BaMgO2 (barium magnesium oxide) (space group Cmcm) by r2SCAN => modulus of rigidity (G) 45 GPa, Young's modulus 117 GPa
Hf6C5Sb2 (space group R-3m) by r²SCAN+rVV10 => theoretical VBM–CBM gap 0.00 eV
SrV10O15 (strontium vanadium oxide) (space group Cmce), (101)-oriented surface by r²SCAN+U => cation-site CO adsorption energy -1.57 eV
Tl2MoO4 (thallium molybdenum oxide) (space group C2) by r²SCAN+rVV10 => self-trapping energy of the hole polaron 0.54 eV, self-trapped hole level depth 1.61 eV
LiGdHg7Zn7Se8S8 (space group Cm), (110) surface by r²SCAN+rVV10 (remark: perhaps lowered by a distortion) => specific surface energy 0.53 J m-2
Ti2Si3As (space group Cmcm) by r2SCAN => average volume per atom 15.0 Å³ per atom
In2Ba3O5Cl2 (space group I4/mmm) by r²SCAN+rVV10 => density 5.88 g cm⁻³, formation energy ΔEcp relative to the most competing phases -8 meV per atom, E_coh 5.00 eV per atom
stannite Cu2CdGeSe4 (space group I-42m) by r²SCAN+rVV10 => density 5.73 g cm⁻³, formation energy ΔEcp relative to the most competing phases 2 meV per atom, E_coh 3.46 eV per atom [experiment: density 5.707 g/cm³ (stannite, 300 K, X-ray)]
Ba3TiO5 (space group P4/ncc), K on Ba's site by the study of a defect (r²SCAN, against HSE06's band edges, with one trapped carrier's self-interaction removed) => formation energy of the defect with the Fermi level at mid-gap, under growth conditions that favour it -0.78 eV
Sc2SnS4 (space group Pnma), (100) surface by r2SCAN => VBM depth below vacuum 5.59 eV
Na23Sb7S32(100) slab (space group C2) by r2SCAN => specific surface energy 0.26 J m-2
W5ReSi12 (tungsten rhenium silicide) (space group P2/m) by r2SCAN => B0 235 GPa
Rb4Na2Li2SrCa7I24 (space group P1) by r²SCAN+rVV10 => heat of formation -1.73 eV per atom
InSmSrSeS3 (space group Pnma) by the study of doping limits (r²SCAN+rVV10, against HSE06's band edges) => n-type pinning energy below the CBM 0.34 eV, p-type Fermi level limit above Ev 0.90 eV, lower of the n-type and p-type doping limits 0.34 eV
CHS3(001) slab (space group P21) by r²SCAN+rVV10 => ionisation energy I at the semilocal level 4.81 eV, CBM depth below vacuum (semi-local functional) 3.63 eV
Y7Ga16Sb (yttrium gallium antimonide) (space group Cm), (110)-oriented surface by r2SCAN => specific surface energy 1.00 J m-2
Nb6GaC4 (niobium gallium carbide) (space group Cmcm) by r2SCAN => average volume per atom 13.0 Å³ per atom
SrYAgS3 (strontium yttrium silver sulfide) (space group C2/m) by r2SCAN => net spin moment 0.00 μB per atom
Al15Ti8IrO40 (aluminum titanium iridium oxide) (space group P1), (110)-oriented surface by r2SCAN => specific surface energy 1.30 J m-2
Zn5Al18O32 (zinc aluminum oxide) (space group Cmm2) by HSE06 => heat of formation -2.87 eV per atom
LiBS2 (space group I-42d) by r2SCAN => density 2.30 g cm⁻³, formation energy ΔEcp relative to the most competing phases 3 meV per atom, E_coh 4.34 eV per atom
MnAuAlO4 (manganese gold aluminum oxide) (space group P2/c) by r²SCAN+U => heat of formation -1.98 eV per atom
Mo8Si15As (space group P4mm) by LDA => average volume per atom 13.2 Å³ per atom
MgSi2B12 (space group C2/m) by r2SCAN => B0 173 GPa
Ir10Au16Be14Zn4Al (space group I4/m) by r2SCAN => average volume per atom 13.3 Å³ per atom
TaRhPt intermetallic (space group Pnma), (100)-oriented surface by r2SCAN => specific surface energy 2.02 J m-2
ThB4O8(021) slab (space group C2/m) by r2SCAN => VBM depth below vacuum 7.15 eV
SrCa2Ru2O7 (strontium calcium ruthenium oxide) (space group Cmc21), (100)-oriented surface by r2SCAN (remark: on (100), with the saddle 1.00 eV below the gas) => kinetic barrier to dissociative adsorption of H2O gas with the r2SCAN meta-GGA 0.00 eV
Zn3SiAs2S2 (space group P-4m2) by r2SCAN => B0 77 GPa
ZrCrSc2Ge4Se12(110) slab (space group C2) by r²SCAN+rVV10 => specific surface energy 0.40 J m-2
InTe2 (space group P-3m1) by r²SCAN+rVV10 => density 6.81 g cm⁻³, formation energy ΔEcp relative to the most competing phases 118 meV per atom, E_coh 2.79 eV per atom, electronic density of states at the Fermi level N(EF) 0.54 per eV per atom
Cd4Mg3CaGe8N16 (space group P1) by HSE06+D3 => theoretical band gap with SOC 3.05 eV, density 5.75 g cm⁻³, formation energy ΔEcp relative to the most competing phases 30 meV per atom